Computed values

orthorhombic cesium metatitanate (Cs2TiO3) [Cmce]
functional: r²SCAN+rVV10
formation energy: -2.67 eV per atom

rhombohedral phosphorus triiodide (PI3) [R3]
functional: r²SCAN+rVV10
formation energy: -0.06 eV per atom
experimental value: PI3 (P63): formation enthalpy = -10.9 kcal/mol (298 K, relative to white phosphorus)

Ca3NiPd [C2/m]
functional: r2SCAN
formation energy: -0.33 eV per atom

orthorhombic PSBr [Pbcm]
functional: rev-vdW-DF2
formation energy: -0.21 eV per atom

alpha-uranyl oxide [P-3m1]
functional: r2SCAN
formation energy: -3.17 eV per atom
experimental value: UO3 (α): formation enthalpy = -291.4 kcal/mol

orthorhombic BaTlH [Cmcm]
functional: r2SCAN
formation energy: -0.49 eV per atom

tetragonal LaY [P4/mmm]
functional: r2SCAN
formation energy: 0.05 eV per atom

trigonal manganese dibromide (MnBr2) [P-3m1]
functional: r²SCAN+U
formation energy: -1.27 eV per atom
experimental value: formation enthalpy = -92 kcal/mol (298 K, from Mn(s) and liquid Br2, evaluated from literature data)

hexagonal YHgPb [P-62m]
functional: r2SCAN
formation energy: -0.37 eV per atom

orthorhombic Li2HgSeI2 [Cmc21]
functional: r²SCAN+rVV10
formation energy: -0.98 eV per atom

tetragonal AgCu2NbSe4 [P-42m]
functional: r2SCAN
formation energy: -0.58 eV per atom

hexagonal Sc3CoAl3Ge2 [P-62m]
functional: r2SCAN
formation energy: -0.77 eV per atom